Computed values

crystal; theory; remark; diffusion barrier of the As_CuV_Cu pair along [001] [eV]; As interstitial(cy) migration barrier along [001] [eV]; As interstitial(cy) migration barrier along [1-20] [eV]
grain boundary diffusion of As along the Σ5 (210)[001] symmetric tilt grain boundary in fcc Cu; DFT-PBEsol; the same calculation in r2SCAN missed its lab check; 0.53; 0.62; 1.01